First-principles data

PBEsol on HSE06 geometries predicts that substitutional Tc on the Zn site in wurtzite zinc(II) oxide (charge +2, spin 1/2, about Cs symmetry, nucleus: Zn with 4 O at 1.97 to 2.02 Å, 3.42 Å from the atom with the most spin) (remark: the ground state is unsure) has a quadrupole coupling eQVzz/h of ⁶⁷Zn of 6.90 MHz and a net spin on the atom (in its Voronoi cell) of 0.006 electrons.